Within rev-vdW-DF2, the reaction Pt(CH3)2(CO)2* → Pt(CH3)(CO)2* + CH3* on Si-terminated PtSi(011) (axes b < a < c) precovered with 5.7 I per nm² (1.58 nm² cell) (remark: the surface itself rearranges; the layer rearranges into a higher form than its reference, and a lower one may exist) is found to have a Pt–C distance in the transition state, breaking bond of 2.33 Å, an absolute value of the transition-state imaginary frequency, frozen slab of 173 cm^-1, a net adsorbate charge at the transition state from Bader analysis of -0.19 e and an E_ZPE(TS) − E_ZPE(IS) of -0.04 eV.